* Si(001)(2×1)-H, band of the bend of SiH bonded to three Si (2 modes per cell) at the reacting site before the step H* + H* → H2(g) (at neighbouring atoms of two dimers in one row (Si-H and Sn-H)), cell area 2.4 nm²: DFT (PBEsol) (remark: not checked against measurements) infrared intensity I⊥ (per cell, field perpendicular to the surface plane) 0.1 km/mol
* alpha-Al2O3, pair made of a Mg atom occupying an Al lattice site and a N atom occupying an O lattice site, charge state +3, C1 symmetry: DFT (r2SCAN) average distance between the defect N atom and 2 neighboring O atoms 1.365 angstrom, net integrated spin magnetization 1 μB
* a shorted capacitor of polar (Pca21) ZrO2 (001) between W(110) electrodes, 8 cation planes thick, bcc W strained to fit the film, abrupt single-domain model, polarization counted from cubic fluorite, with 1/2 O removed and 1/2 N added for each outermost cation at its top interface, polarized away from the top interface: RPBE on r2SCAN+rVV10 geometries (remark: not checked against measurements) top-interface n-type SBH change from its stoichiometric value -0.11 eV
* the intermediate in the aqueous cleavage of the Si-H bond of Si(SiH3)3-H (a cluster model of silicon) by HF2⁻, 6 further explicit waters, etchant at 1 mol/L, associative path; at this point: adduct: B3LYP-D4/C-PCM silicon–hydrogen separation along the bond to the leaving group 1.493 angstrom, interatomic distance between Si and F in the new bond 1.912 angstrom, angle between the newly bound group and the leaving group at the reaction center 86 deg
* [Cd(C6H5O2)(H2O)4]⁺ dissolved in water, distorted octahedral, singlet, ligand bound by 1 phenolic O and 1 phenolic OH, protonated at coordinated phenolic O; ligand, in any protonation state: catecholate: ωB97M-V/SMD//B3LYP-D4 with no outer waters Wiberg bond order from Cd to the ligand's phenolic O 0.19, Wiberg bond order from Cd to the ligand's phenolic OH 0.07, minimum Cd–water Wiberg bond order 0.09, largest Cd–water Wiberg bond order 0.11
* BAs (space group F-43m) doped with Mg to 1.1×10²¹ cm⁻³ (3.12% substitution of B), periodic charge-neutral doping, pristine r2SCAN lattice constants, SOC not included: TASK on r2SCAN geometries (remark: not checked against measurements) hole–dopant scattering potential (rms matrix element × cell volume) for states 0.66 Å⁻¹ apart and 0.48 eV from the band edge 140 eV Å³
* gaseous PtCl, name: platinum monochloride: binary-encounter-Bethe (BEB) theory on G0W0 levels//ωB97X-D3(BJ) (remark: not checked against measurements) total EI cross section (10 eV) 0.110 Å², total EI cross section (12 eV) 0.999 Å², total EI cross section (15 eV) 2.85 Å², total EI cross section (20 eV) 5.47 Å², total EI cross section (30 eV) 8.61 Å², total EI cross section (50 eV) 10.9 Å²
* Ge(001)-(2×1) with all other surface sites capped by H, reaction NH3(g) → NH2* + H* (dissociative adsorption; NH2 goes to the Ge atom and H to the Sn atom) at the two atoms of one dimer (bare Ge and bare Sn), 2.56 nm² surface cell: transition-state theory on HSE06-D3(BJ)//r2SCAN+rVV10 (remark: r2SCAN+rVV10 missed its lab check on barriers) log rate (base 10, s⁻¹ per free site) with the gas at 1 Torr as the initial state, at 300 °C -2.0, log rate (base 10, s⁻¹ per free site) with the gas at 1 Torr as the initial state, at 400 °C -1.4, log rate (base 10, s⁻¹ per free site) with the gas at 1 Torr as the initial state, at 500 °C -0.8, log10 of the rate constant in s⁻¹ from the adsorbed state at 300 °C -1.1, log10 of the rate constant in s⁻¹ from the adsorbed state at 400 °C 0.9, log10 of the rate constant in s⁻¹ from the adsorbed state at 500 °C 2.3